When orthorhombic CrVO2S2 (space group Cmmm) is calculated with DFT-LDA, the DOS within ~0.2 eV of EF is 0.477 states/eV per atom, the spin polarisation of the electronic states near the Fermi level is 50.02 % and the maximum atom-resolved spin moment is 2.390 μ_B.

When rhombohedral Li2SbAsO6 (space group R3) is calculated with GGA-PBEsol, the volume is 10 Å3/atom.

When rhombohedral Hg7S4Se3 (space group R3m) is calculated with Stillinger-Weber (force field), the stiffness matrix element C44 is 19.49 GPa, the νH is 0.341, the polycrystalline P-wave velocity is 3.354 km s⁻¹, the isotropic aggregate VS is 1.649 km s⁻¹ and the θD from elastic constants is 185.2 K.

We ran GGA-PBE on spinel CdIn2Se4 (space group Fd-3m) (+1.6% uniaxial strain along [111]) and found that its unit cell dimension a is 11.61 Å, its ρ is 5.591 g cm⁻³, its mean nearest-neighbour distance is 2.730 Å, its shortest center-to-vertex distance in the In coordination polyhedron is 2.790 Å, its distance from indium to the furthest atom in its first coordination sphere is 2.797 Å and its average Poisson strain is -0.402 %. Experiment gives unstrained CdIn2Se4 (tetragonal pseudocubic, P-42m) a density of 5.54 g/cm³.